Computed values

r2SCAN meta-GGA predicts that CsNa2TaS4 (space group I-42m) has a formation energy of -1.4 eV/atom.

HSE06 hybrid DFT gives a sheet of Fe2Ga2S5 (space group P-3m1) (1 layer) (remark: not the ground state) an ionization energy of 5.0 eV.

HSE06 hybrid DFT gives a (010)-oriented surface of NiCu<sub>2</sub>Sn<sub>4</sub> (space group C2/m) (d<sub>slab</sub> = 10.3 Å) a calculated band gap of 0.0 eV.

DFT (PBEsol) predicts that Y<sub>2</sub>CoS<sub>2</sub>Te<sub>2</sub>O<sub>14</sub> (space group P-1) has a largest spin moment on one atom of 2.513 μB.

r2SCAN meta-GGA gives Rb8SiGeO8 (space group P1) a formation energy of -2.0 eV/atom.

r2SCAN+SOC predicts that the (101) surface of YScAs (space group P4/nmm) (14.4 Å film) (remark: doubtful: it includes the strain energy of another functional's geometry) has a surface energy of 1.6 J/m2.

DFT (PBEsol) predicts that a (110)-oriented surface of HfZr<sub>4</sub>Ag (space group P4/mmm) (d<sub>slab</sub> = 6.6 Å) has a density of states within about 0.2 eV of the Fermi level of 1.596 states/eV per atom.

DFT (PBEsol) predicts that LaCuS<sub>2</sub> (space group Pnma) has a calculated smallest direct gap of 1.639 eV.

DFT (PBEsol) predicts that a (100)-oriented surface of Li<sub>2</sub>BaGeO<sub>4</sub> (space group I-42m) (d<sub>slab</sub> = 13.4 Å) has an ionization energy of 5.9 eV.

HSE06 hybrid DFT predicts that a neutral Si vacancy (site 6 of 7) in Ge5Si7 (space group Pm) (24-atom cell) has a calculated gap between filled and empty levels of 0.000 eV.

EAM (force field) gives NiAl<sub>12</sub> (space group Im-3) a shear modulus (Hill average) of 25.88 GPa, a Young's modulus (Hill average) of 70.62 GPa, an elastic constant C11 of 125.0 GPa, an elastic constant C12 of 67.69 GPa, an elastic constant C44 of 24.17 GPa and a Poisson's ratio (Hill average) of 0.364.

SevenNet-l3i5 (machine-learned potential) gives Cd<sub>4</sub>FeOTe<sub>2</sub>Se<sub>2</sub> (space group C2) a transverse speed of sound in a polycrystal of 1.399 km/s and an elastic Debye temperature of 155.8 K.

DFT (PBEsol) predicts that a slab cut parallel to the (11-20) plane of terbium diboride (~8 Å thick, outermost Tb replaced by Lu) has a density of states within about 0.2 eV of the Fermi level of 1.224 states/eV per atom, a spin polarisation near the Fermi level of -72.61 % and a largest spin moment on one atom of 6.053 μB.

DFT (PBEsol) gives SrCuCo2F8 (space group Cmmm) a density of states within about 0.4 eV of the Fermi level of 0.704 states/eV per atom, a spin polarisation near the Fermi level of -89.13 % and a largest spin moment on one atom of 2.660 μB.

r2SCAN meta-GGA gives a (010)-oriented surface of Ba<sub>4</sub>Sr<sub>2</sub>Ca<sub>3</sub> (space group C2/m) (d<sub>slab</sub> = 9.3 Å) a calculated band gap of 0.0 eV.

rVV10 predicts that a two-dimensional (2D) nanosheet of CaOBr (space group C2/m) (2 monolayers) has a calculated band gap of 2.4 eV.

PET-MAD-S 1.6+D3(BJ) (machine-learned potential) predicts that MgHgZn2Te4 (space group I-4) has a formation energy of -0.6 eV/atom.

vdW-DF-cx gives a (001)-oriented surface of NiCu (space group C2/m) (d<sub>slab</sub> = 4.2 Å) a net magnetic moment of 0.2 μB/atom.

DFT (PBEsol) predicts that a neutral Hf-on-Sb antisite (next to 3 Hf and 3 Zr) in HfZr3Sb2P2 (space group P3m1) (32-atom cell, from the pure elements) has a formation energy of 4.5 eV.

r2SCAN+SOC gives Sn<sub>6</sub>Ge<sub>7</sub>Si<sub>3</sub> (space group Pm) a calculated gap between filled and empty levels of 0.000 eV.

PET-MAD-S 1.6 (machine-learned potential) predicts that V16AlIn (space group C2/m) has a shear modulus (Hill average) of 41.82 GPa, a Young's modulus (Hill average) of 114.6 GPa, a highest zone-centre vibration of the computed cell of 316.5 cm⁻¹, an energy of mixing from V8Al and V8In in the I4/mmm structure of 1.361 meV/atom, a Poisson's ratio (Hill average) of 0.370 and a longitudinal speed of sound in a polycrystal of 5.678 km/s.

DFT-LDA predicts that the (100) surface of CsRbBi2S4 (space group C2) (11.8 Å film) has a calculated smallest direct gap of 1.829 eV.

DFT-LDA predicts that h-gallium(II) telluride has a calculated gap between filled and empty levels of 0.160 eV.

PBEsol+U predicts that a (010)-oriented surface of BeCuGaSe<sub>3</sub> (space group Cm) (d<sub>slab</sub> = 7.7 Å) has an ionization energy of 5.6 eV.

PET-OMat-S (machine-learned potential) predicts that a neutral Ga interstitial in CaPd2GaGe (space group P4/nmm) (30-atom cell, from the pure elements) has a formation energy of 1.5 eV.

HSE06+BSE gives GaAlO<sub>3</sub> (space group P2<sub>1</sub>/m) a refractive index at 589 nm with excitons of 1.863.

SG4 gives the (100) surface of TiNb4 (space group C2/m) (6.7 Å film) a calculated band gap of 0.0 eV.

DFT-LDA gives Ge substituting for In in LaZnIn (space group P63mc) (1 in 8) a density of states within about 0.4 eV of the Fermi level of 0.437 states/eV per atom.

r2SCAN meta-GGA gives Al5As3Sb2 (space group Imm2) a mean electron effective mass of 0.33 m_e.

DFT (PBEsol) gives a slab cut parallel to the (100) plane of Ca<sub>2</sub>CuFeO<sub>3</sub>S (~8 Å thick, outermost Fe replaced by Mn) a density of states within about 0.2 eV of the Fermi level of 0.264 states/eV per atom, a spin polarisation near the Fermi level of -27.81 % and a largest spin moment on one atom of 3.074 μB.

r2SCAN meta-GGA gives a (110)-oriented surface of FeCo<sub>2</sub>Al<sub>3</sub> (space group P4/mmm) (d<sub>slab</sub> = 4.0 Å) (remark: doubtful) a work function of 4.5 eV.

r2SCAN meta-GGA gives a neutral platinum vacancy (V<sub>Pt</sub>) in ScPtPd<sub>2</sub> (space group P4/mmm) (relative to the pure elements, supercell of 32 atoms) a formation energy of 2.2 eV.